Calculated properties

When Ta<sub>2</sub>NbIr<sub>3</sub> [Imma] is calculated with r2SCAN, the shear modulus is 102 GPa, the E is 274 GPa, the Poisson's ratio is 0.34, the crystal density is 17.9 g cm⁻³, the bulk modulus under hydrostatic loading is 273 GPa and the elastic anisotropy index Aᵁ is 0.87. We ran r2SCAN on SrAu5In [I-4m2] and found that its shear modulus is 20.5 GPa, its E is 57.5 GPa, its Poisson's ratio is 0.40, its crystal density is 13.6 g cm⁻³, its bulk modulus under hydrostatic loading is 97.9 GPa and its elastic anisotropy index Aᵁ is 1.3. When SrMg<sub>4</sub>Ni [Pmma] is calculated with r2SCAN, the shear modulus is 20.0 GPa, the E is 50.8 GPa, the Poisson's ratio is 0.27, the crystal density is 2.81 g cm⁻³, the bulk modulus under hydrostatic loading is 36.2 GPa and the elastic anisotropy index Aᵁ is 1.0. When Ba<sub>2</sub>Mg<sub>6</sub>AgAl [R-3m] is calculated with r2SCAN, the shear modulus is 19.7 GPa, the E is 49.0 GPa, the Poisson's ratio is 0.25, the crystal density is 3.10 g cm⁻³, the bulk modulus under hydrostatic loading is 32.0 GPa and the elastic anisotropy index Aᵁ is 0.80. When Ca<sub>2</sub>TiTaN<sub>4</sub> [P2/m] is calculated with r2SCAN, the shear modulus is 153 GPa, the E is 366 GPa, the Poisson's ratio is 0.20, the crystal density is 6.43 g cm⁻³, the bulk modulus under hydrostatic loading is 202 GPa and the elastic anisotropy index Aᵁ is 0.03. When Ga-1212 (Sr2PrCu2GaO7) is calculated with r2SCAN, the shear modulus is 61.6 GPa, the E is 159 GPa, the Poisson's ratio is 0.29, the crystal density is 5.96 g cm⁻³, the bulk modulus under hydrostatic loading is 125 GPa and the elastic anisotropy index Aᵁ is 0.10. When Mg2PdBi [P4/mmm] is calculated with r2SCAN, the shear modulus is 12.8 GPa, the E is 35.8 GPa, the Poisson's ratio is 0.40, the crystal density is 7.17 g cm⁻³, the bulk modulus under hydrostatic loading is 58.4 GPa and the elastic anisotropy index Aᵁ is 1.3. When AuSbOS [P21] is calculated with r2SCAN, the shear modulus is 6.3 GPa, the E is 16.6 GPa, the Poisson's ratio is 0.32, the crystal density is 6.34 g cm⁻³, the bulk modulus under hydrostatic loading is 13.4 GPa and the elastic anisotropy index Aᵁ is 2.4. We ran r2SCAN on Sr2RhPtGa4 [Amm2] and found that its shear modulus is 28.2 GPa, its E is 73.5 GPa, its Poisson's ratio is 0.30, its crystal density is 7.26 g cm⁻³, its bulk modulus under hydrostatic loading is 59.6 GPa and its elastic anisotropy index Aᵁ is 1.1. When C2H4Li2N2O6S [P21/c] is calculated with r2SCAN+rVV10, the shear modulus is 17.1 GPa, the E is 44.8 GPa, the Poisson's ratio is 0.31, the crystal density is 2.07 g cm⁻³, the bulk modulus under hydrostatic loading is 38.8 GPa and the elastic anisotropy index Aᵁ is 0.54. We ran r2SCAN on Ca<sub>3</sub>Pd<sub>3</sub>Sn [Cmcm] and found that its shear modulus is 19.3 GPa, its E is 52.2 GPa, its Poisson's ratio is 0.36, its crystal density is 5.69 g cm⁻³, its bulk modulus under hydrostatic loading is 59.4 GPa and its elastic anisotropy index Aᵁ is 0.42. When Zn<sub>3</sub>NF<sub>3</sub> [Pm-3m] is calculated with r2SCAN, the shear modulus is 60.3 GPa, the E is 159 GPa, the Poisson's ratio is 0.32, the crystal density is 5.81 g cm⁻³, the bulk modulus under hydrostatic loading is 144 GPa and the elastic anisotropy index Aᵁ is 0.00. We ran r2SCAN+rVV10 on Ac<sub>2</sub>SiBr<sub>2</sub> [P-3m1] and found that its shear modulus is 15.7 GPa, its E is 39.2 GPa, its Poisson's ratio is 0.25, its crystal density is 5.91 g cm⁻³, its bulk modulus under hydrostatic loading is 21.5 GPa and its elastic anisotropy index Aᵁ is 1.6. When Fe<sub>5</sub>P<sub>6</sub>TeO<sub>24</sub> [P1] is calculated with r2SCAN+U, the shear modulus is 40.4 GPa, the E is 108 GPa, the Poisson's ratio is 0.34, the crystal density is 3.64 g cm⁻³, the bulk modulus under hydrostatic loading is 110 GPa and the elastic anisotropy index Aᵁ is 1.0. We ran r2SCAN+U on F6 Fe1 Si1 [No. 2] and found that its shear modulus is 26.3 GPa, its E is 62.7 GPa, its Poisson's ratio is 0.19, its crystal density is 3.59 g cm⁻³, its bulk modulus under hydrostatic loading is 29.7 GPa and its elastic anisotropy index Aᵁ is 3.4. When wurtzite BeS [P6<sub>3</sub>mc] is calculated with r2SCAN, the shear modulus is 69.0 GPa, the E is 167 GPa, the Poisson's ratio is 0.21, the crystal density is 2.36 g cm⁻³, the bulk modulus under hydrostatic loading is 97.1 GPa and the elastic anisotropy index Aᵁ is 0.15. Measurements on BeS (F-43m) find a bulk modulus of 105 GPa. Measurements on BeS (cubic, F-43m) find a density of 2.36 g/cm³ (298 K).